r2SCAN meta-GGA predicts that V2GeN (P63/mmc) has a largest atomic moment of 1.00 μB, a magnetisation of 0.00 T, a size of the spin polarisation at Fermi level of 0.00 % and a lead of parallel spins over the best other order of -45 meV per magnetic atom.

r2SCAN meta-GGA predicts that Cu2InBS4 (I-4) has a shear modulus of 39 GPa and a Young's modulus of 103 GPa.

phonons at Γ and the response to a field (r²SCAN+rVV10) gives ordered SnSe0.5S0.5 (P21/c) (temperature: 600, bands: hse06, carriers: holes, doping: 19) a static permittivity, as AMSET was given it of 29.1 and a polar phonon's effective energy of 26 meV.

r²SCAN, with independent particles predicts that Mg2Ag6Sb (P42/mnm) has a film's extinction coefficient k at 365 nm of 2.97 and a film's refractive index n at 365 nm of 1.28.

r2SCAN meta-GGA gives a Cu2CdSiTeSe3(111) slab (Cm) a surface energy of 0.39 J/m².

r2SCAN meta-GGA gives Sr2Bi2O5 (P21/m) a formation energy of -2.13 eV per atom.

r2SCAN meta-GGA predicts that Ba3Zn4 (Cmcm) has a formation energy of -0.17 eV per atom.

AFQMC on cohesion (against r²SCAN) gives normal spinel MgAl2O4 a correction by AFQMC to the cohesive energy of 0.01 eV per atom.

r2SCAN meta-GGA predicts that Y2Si3O3N4 melilite has a formation energy of -2.34 eV per atom.

G0W0 with the Bethe-Salpeter equation (from r²SCAN) gives Sb2O(SO4)(TeO3) (P-1) an energy of the lowest direct exciton by G0W0 and the Bethe-Salpeter equation of 4.92 eV and a computed binding energy of the exciton that the optical gap counts of 0.85 eV.

r2SCAN meta-GGA gives Al12Si (Im-3) a formation energy of 0.13 eV per atom.

HSE06 hybrid DFT gives Ca2Ge7O16 (P-4b2) a magnetic moment of 0.00 μB per atom.

r²SCAN with independent particles and HSE06's gap, where absorption reaches 1 per μm gives KSbB2O6 (Cc) (gap: HSE06, wavelength: 589, thickness: 500) (remark: by direct transitions alone, 0.57 eV above the indirect gap) a photon energy at which absorption reaches 1 per μm of 5.59 eV.

r2SCAN meta-GGA predicts that Ti3Mo (Cmcm) has a mean ε2 of the transitions between bands from 800 to 2500 nm of 57.3, a mean absorption of a small sphere in water from 700 to 1350 nm of 4.07 μm² per μm³ and a mean absorption of a small sphere in water from 400 to 700 nm of 13.3 μm² per μm³.

r2SCAN meta-GGA gives Nd2NiAl4Ge2 (I4/mmm) a phonon-limited resistivity at 300 K of 26.7 μΩ cm.

r2SCAN meta-GGA gives Zr2TaC3 (C2/m) a plasma energy in r2SCAN of 5.49 eV, a resistivity at 300 K of a square wire 8 nm wide in r2SCAN of 34.8 μΩ cm, a phonon-limited resistivity at 77 K by Ziman's formula in r2SCAN of 1.67 μΩ cm, a Drude lifetime of the electrons at 300 K in r2SCAN of 9.2 fs, a rise of the phonon-limited resistivity with temperature at 300 K in r2SCAN of 0.465 % per K and a ratio of the highest to the lowest resistivity by direction in r2SCAN of 1.07.

r2SCAN meta-GGA predicts that AgCd5 (Cm) has a phonon-limited resistivity at 300 K along the best direction in r2SCAN of 5.63 μΩ cm, a ratio of the highest to the lowest resistivity by direction in r2SCAN of 1.08, a phonon-limited resistivity at 77 K by Ziman's formula in r2SCAN of 1.30 μΩ cm, a rise of the phonon-limited resistivity with temperature at 300 K in r2SCAN of 0.341 % per K, a Drude lifetime of the electrons at 300 K in r2SCAN of 15.0 fs and a plasma energy in r2SCAN of 7.41 eV.

Boltzmann equation in PET-MAD, on a structure that the potential relaxed and DFT didn't predicts that ordered Cd0.25Zn0.75S (I-42m) (temperature: 300) has a mean lattice thermal conductivity at 300 K by the Boltzmann equation in a learned potential of 12.33 W/(m K), a lattice thermal conductivity in its best direction at 300 K by the Boltzmann equation in a learned potential of 12.93 W/(m K), a lattice thermal conductivity in its worst direction at 300 K by the Boltzmann equation in a learned potential of 11.13 W/(m K), a ratio of the best direction's lattice thermal conductivity to the worst's at 300 K by the Boltzmann equation in a learned potential of 1.16, a mean lattice thermal conductivity with one isotope of each element at 300 K by the Boltzmann equation in a learned potential of 13.08 W/(m K) and a mean width of the phonons, as a share of their frequency, at 300 K by the Boltzmann equation in a learned potential of 1.49 %.

r2SCAN meta-GGA predicts that RbNaZn3O4 (Cm) has a formation energy of -1.57 eV per atom.

phonons at Γ and the response to a field (r²SCAN) gives Ba2InTaO6 (Fm-3m) a static permittivity, as AMSET was given it of 26.1 and a polar phonon's effective energy of 62 meV.

HSE06 hybrid DFT gives BaYCuS3 (Cmcm) a computed band gap of 2.15 eV.

HSE06 hybrid DFT predicts that PbDy2Te4 (P2/m) has a density of 6.91 g/cm³ and an energy above competing phases of 28 meV/atom.

r²SCAN+U predicts that Cr3MoO6 (R3) has a bulk modulus of 222 GPa.

HSE06 hybrid DFT gives CaIr2O6 (P-31m) a computed least direct gap of 1.49 eV.

r2SCAN meta-GGA gives BiGa2Al(BO3)4 (C2) a volume of 9.6 Å³ per atom.

HSE06 hybrid DFT predicts that CSe2 (Cmce) has a computed band gap of 2.44 eV.

r2SCAN meta-GGA gives Li2RuO3 (C2/m) a depth of absorption at 30.4 nm by TDDFT of 15.5 nm, a depth of absorption at 58.4 nm by TDDFT of 5.7 nm, a reflectance at 30.4 nm by TDDFT of 1.27 % and a reflectance at 58.4 nm by TDDFT of 16.9 %.

r2SCAN meta-GGA predicts that Ba2YMn3O7 (Pmmm) has a bulk modulus of 130 GPa.

r2SCAN meta-GGA predicts that ZrOTe (P4/nmm) has a shear modulus of 28 GPa and a Young's modulus of 70 GPa.

r²SCAN+U gives MnAs2O6 (P-31m) a shear modulus of 76 GPa and a Young's modulus of 196 GPa.

r2SCAN meta-GGA gives Ta2CrB2 (P4/mbm) a width of the hyperbolic range of photon energy of 0.00 eV, a chroma C* of 2, a lightness L* of 77, a redness a* of -1, a yellowness b* of 2 and a least plasma energy over polarisations of 2.41 eV.

r2SCAN meta-GGA predicts that Ti4CN3 (R-3m) has a bulk modulus of 288 GPa.